Calculated properties

Compound, System, Method, Result
monoclinic (P21/c) HfO2 with uncompensated vacancies on 3.12% of the O sites, "clamped to the polar phase's (111) plane at +2% biaxial strain, in its own lowest orientation, Hf32O62 cell", r2SCAN+rVV10, CN_eff(Hf) 6.5; mean interatomic distance from Hf to its bonded neighbors 2.122 Å; CN_eff(O) 3.4; mean interatomic distance from O to its bonded neighbors 2.120 Å
orthorhombic Pca2₁ HfO2, (001) thin film under -2% biaxial strain, r2SCAN+rVV10, CN_eff(Hf) 6.8; mean interatomic distance from Hf to its bonded neighbors 2.115 Å; CN_eff(O) 3.4; mean interatomic distance from O to its bonded neighbors 2.113 Å
orthorhombic Pca2₁ Hf0.5Zr0.5O2, "epitaxially strained to the (001) plane of the polar phase at -2% biaxial strain, in its own lowest-energy orientation, single Hf16Zr16O64 SQS", r2SCAN+rVV10, CN_eff(Hf) 6.8; mean interatomic distance from Hf to its bonded neighbors 2.132 Å; CN_eff(Zr) 6.7; mean interatomic distance from Zr to its bonded neighbors 2.144 Å; CN_eff(O) 3.4; mean interatomic distance from O to its bonded neighbors 2.136 Å